DFT results

## Hf3InN (space group Cmcm, orthorhombic)
r2SCAN meta-GGA results
lattice constant a: 3.322 Å
lattice constant b: 11.74 Å
lattice constant c: 9.075 Å

## NaTl2AlF6 (space group Fm-3m, cubic), Zn substituting for Tl (ZnTl), 1 in every 8 substituted
DFT (PBEsol) results
net spin moment of the cell: 1 μB
largest spin moment on one atom: 0.313 μB

## BaCaGe (space group Pnma, orthorhombic)
N12 results
calculated gap between filled and empty levels: 0.141 eV

## YSc2InN4 (space group Pmmm, orthorhombic), neutral N self-interstitial (N_i), 32-atom simulation cell
r2SCAN meta-GGA results
largest shift of a host atom: 0.642 Å

## Y8GaAl2 (space group P-1, triclinic), neutral vacancy on the Al sublattice (VAl), supercell size: 33 atoms, reference: pure elements
PET-OMat-S (machine-learned potential) results
formation energy: 1.76 eV

## CrPd6Sn (space group P4/mmm, tetragonal), neutral vacancy on the Sn sublattice (VSn), 32-atom simulation cell
BLYP results
density of states within about 0.4 eV of the Fermi level: 1.053 states/eV per atom
spin polarisation near the Fermi level: 37.10 %
net spin moment of the cell: 11.44 μB
largest spin moment on one atom: 3.006 μB

## Ba3RuCu2O9 (space group P-3m1, trigonal), neutral H in an interstitial position (H_i), supercell size: 30 atoms, reference: pure elements
DFT-LDA results
remark: doubtful: it includes the strain energy of another functional's geometry
formation energy: -1.30 eV

## Ba3Al2Sn3 (space group P21/m), neutral Sn vacancy (3-fold site), 32-atom cell
HSE06 hybrid DFT results
calculated gap between filled and empty levels: 0.024 eV